At the DD-PBE0 on HSE06 geometries level, a nearest-neighbor Y_Al–Mg_Al pair in α-Al2O3 (charge +2, spin 3/2, about C1 symmetry, nucleus: Al with 6 O at 1.83 to 2.00 Å, 1.89 Å from the atom with the most spin) shows a ²⁷Al quadrupolar coupling constant of -3.26 MHz and a net unpaired spin inside the atomic Voronoi polyhedron of -0.009 electrons.
According to r2SCAN+rVV10, a top Hf atom (originally bonded to 6 F; already out on the surface, 6.3 Å from its lattice site) carrying 2 H (the surface has 2 F fewer) on fluorine-terminated m-HfO2(-111) with a F surface density of 18.3 nm⁻² (rebuilt surface, 1.31 nm² simulation cell) (remark: includes a rearrangement of the surface; the surface has many rebuilt forms, and lower ones may exist; the surface is metastable, as it has a lower form) has a Bader charge q of the hafnium atom of 2.73 e, a sum of the Bader charges of the ligands of -1.15 e, a Δz of the Hf atom (positive outward) of -2.75 Å, a minimum Hf-surface bond length of 2.01 Å and a Nb(Hf–surface), remaining of 5.
At the harmonic transition-state theory on RPBE//rev-vdW-DF2 level, the reaction Si2H6* → SiH3SiH2* + H* on Si-terminated PtSi(011) (axes b < a < c) precovered with 3.8 CH3 per nm² (1.58 nm² cell) (remark: the reactant is unbound in this method, so this means little) shows a decadic logarithm of the forward rate coefficient in s⁻¹ at 200 °C of 8.6, a decadic logarithm of the forward rate coefficient in s⁻¹ at 300 °C of 9.2 and a decadic logarithm of the forward rate coefficient in s⁻¹ at 400 °C of 9.6.
According to r2SCAN, vacancy-mediated bismuth diffusion in Mo (Im-3m, #229) (replacing molybdenum, with a molybdenum-site vacancy as its partner) (remark: not checked against measurements) has an Em (3D) of 1.98 eV, a highest transition-state energy among the impurity hops, referenced to the ground-state impurity–vacancy complex of 0.40 eV and an Eb(solute–vacancy), with Eb > 0 for attraction of 1.06 eV.
According to PBEsol on r2SCAN+rVV10 geometries, Hf-doped rock-salt MgO with 2 Mg vacancies (2 Hf for Mg in 16 formula units) (most favorable arrangement found, cell and ions relaxed, space group C2/m, referred to pseudo-cubic axes a ≤ b ≤ c) (remark: this method missed its lab check) has a high-frequency dielectric constant along a of 3.46, an ion-clamped dielectric constant along b of 3.45 and an ε∞ along c of 3.45.
At the DD-PBE0 on HSE06 geometries level, As on Si's site next to S on Si's site in diamond cubic Si (Fd-3m) (charge 0, spin 1/2, about Cs symmetry, nucleus: Si with 4 Si at 2.35 to 2.37 Å, 3.75 Å from the atom with the most spin, mean of 2 alike) (remark: the cell is far too small for this state) shows a net unpaired spin inside the atomic Voronoi polyhedron of 0.014 electrons.
At the LAK on r2SCAN geometries level, an O atom (bonded to 1 Ga and 3 Zn; 3.18 Å from the defect) at interstitial H (charge -1; as a hydroxyl; nearest metals Zn at 2.6 Å, Zn at 2.6 Å, Zn at 2.6 Å, Ga at 2.7 Å and Zn at 2.7 Å) in amorphous phase of In-Ga-Zn-O with 1:3:6 cation stoichiometry (remark: such values missed their lab check; a learned potential made the glass; metals trap two of the electrons, and in HSE06 such forms are almost never as stable as charge +1; includes a lasting rearrangement of the glass; the sign means little, as η is near 1) shows a ¹⁷O quadrupolar coupling constant C_Q of 3.43 MHz.
According to CCSD(T)//ωB97X-D3(BJ), the gas-phase oxidative addition Rh(CH2CHCH2)(CO) + H2S → RhH(CH2CHCH2)(SH)(CO) (remark: the same calculation in ωB97M-V missed its lab check on activation energies; part of the path wasn't followed, so the barrier may be higher; its basis overbinds saddles with such heavy atoms, so the barrier is probably too low) has a singlet TS enthalpy at 298 K with respect to the isolated reactants of -91.9 kJ/mol.
At the LAK on r2SCAN geometries level, 4H-SiC:Bi (P63mc, 0.781% of Si sites, [Bi] = 3.8×10²⁰ cm⁻³) (neutral dopant in a periodic supercell, quasi-cubic site with 4 C neighbors, undoped r2SCAN lattice parameters, 3m site symmetry, without SOC) (remark: not checked against measurements; another form is close in energy, and other methods may prefer it) shows a shift upon doping of the lowest component of the split minority-spin CBM of -0.230 eV, a minority-spin spectral weight of the lowest CBM sublevel of 13 %, a ΔE_CBM (doped − undoped, 2nd-lowest sublevel, minority spin) of -0.024 eV, a spectral weight of the second-lowest-energy component of the split conduction band minimum in the minority-spin channel of 66 %, a minority-spin shift of the third-lowest conduction-band-edge sublevel upon doping of 0.066 eV and a share of spectral weight in the third-lowest sublevel of the split CBM, minority spin of 17 %.
According to rev-vdW-DF2 on r2SCAN+rVV10 geometries, one He atom in amorphous silicon nitride with excess silicon and 13 at.% incorporated H (SiN:H, simulated as Si52N56H16) (deepest energy well in a single cell, centered 2.15 Å from the closest atom of the undisturbed matrix, with a closest contact of 2.19 Å between He and H) (remark: not checked against measurements; the glass is a bond-switching model) has a gas insertion energy E_ins (w.r.t. the free gas, negative for binding) of 0.00 eV.
According to PBEsol, interstitial O diffusion along the (131) twin boundary in C54-type TiSi2 (a, b, c in order of increasing length) (remark: not checked against measurements) has a point-defect segregation energy from bulk TiSi2 (negative if exothermic) of -1.18 eV.
At the LAK on r2SCAN geometries level, an In atom (bonded to 5 O; 3.06 Å from the defect) at interstitial H (charge -1; as a hydroxyl; nearest metals Ga at 2.4 Å, In at 2.7 Å, In at 2.7 Å, In at 2.9 Å and In at 3.1 Å) in amorphous phase of In-Ga-Zn-O with 4:1:1 cation stoichiometry (remark: such values missed their lab check, which had only other elements; a learned potential made the glass; metals trap two of the electrons, and in HSE06 such forms are almost never as stable as charge +1; includes a lasting rearrangement of the glass) shows a C_Q(¹¹⁵In) of -228 MHz.